Simulation summary

According to HSE06 ΔSCF on r2SCAN+rVV10 geometries, a surface Al atom (bonded to 4 O, and to N of the adsorbate; 1.6 Å below the adsorbate-free surface's top heavy atom) beside intact adsorbed aniline on hydroxylated α-Al2O3(0001), with 5.1 terminal OH and 5.1 bridging OH per nm² (coverage 0.73 per nm²) (remark: its calibration, in a metal, may not carry over; at best metastable, as a reacted form is lower; a bond of the surface opens) has an Al 2p3/2 binding energy (referenced to the vacuum level of the adsorbate-free surface, calibrated to one measured line) of 80.36 eV.
According to r2SCAN ΔSCF on r2SCAN+rVV10 geometries, a surface Al atom (bonded to 8 Al, and to 2 O of the adsorbate; 0.2 Å above the adsorbate-free surface's top heavy atom) beside reacted dicobalt hexacarbonyl tert-butylacetylene (rearranged) on adsorbate-free Al(111) (coverage = 0.91/nm2) (remark: its lab check passed, but had no case like this; other products may be lower) has a binding energy of the Al 2p3/2 photoemission line (zero at the Fermi level, calibrated using one measured line) of 73.66 eV, a ΔBE(Al 2p3/2) vs. the substrate peak of 1.01 eV, an Al 2p3/2 CLS in the initial-state approximation, relative to the substrate peak of 0.85 eV and a final-state component of the Al 2p3/2 CLS (referenced to the substrate line) of 0.16 eV.
According to r2SCAN ΔSCF on r2SCAN+rVV10 geometries, a surface Al atom (bonded to 3 N, and to N of the adsorbate; 0.1 Å above the adsorbate-free surface's top heavy atom; Al-N 1.87 to 1.89 Å, Al-adsorbate N 1.87 Å; one of 2 alike) beside reacted Sn(NMe2)4 (split into C4H12N2Sn (on Al and N), C2H6N (on Al and N) and C2H6N (on Al)) on clean AlN(10-10) slab (coverage = 0.59/nm2) (remark: its lab check passed, but had no case like this; its calibration, in a metal, may not carry over; other products may be lower) has an Al 2p3/2 binding energy (referenced to the vacuum level of the adsorbate-free surface, calibrated to one measured line) of 77.74 eV.
At the HSE06 ΔSCF on r2SCAN+rVV10 geometries level, an Al atom (bonded to 3 N of the surface) of reacted AlMe2(OiPr) (split into Al (on N), 2 × CH3 (on Si) and C3H7O (on Si)) on bare (0001)-oriented β-Si3N4 surface (coverage = 0.67/nm2) (remark: its lab check passed, but had no case like this; the surface is metastable, as it has a lower form; its calibration, in a metal, may not carry over; other products may be lower) shows an Al 2p3/2 binding energy (referenced to the vacuum level of the adsorbate-free surface, calibrated to one measured line) of 80.37 eV.